compound & symmetry & theory & result \\
\hline
orthorhombic Y2TiO5 & - & r2SCAN+SOC & SOC-induced valence-band spin splitting 0.00 meV; linear-in-k valence-band spin-splitting parameter 0.00 eV Å; spin splitting of the conduction band 0.00 meV; spin-splitting coefficient αCB 0.00 eV Å \\
Rb2Re3S6 & C2/c, no. 15 & DFT-r2SCAN & me* 2.10 m0 \\
ScVRu2 & P4/mmm, no. 123 & DFT-r2SCAN & average net Bader charge per Sc atom 1.49 e; average net Bader charge per V atom 1.04 e; average net Bader charge per Ru atom -1.27 e \\
MgNiIrAl & F-43m, no. 216 & DFT-r2SCAN & volume per atom 13.3 Å³ per atom \\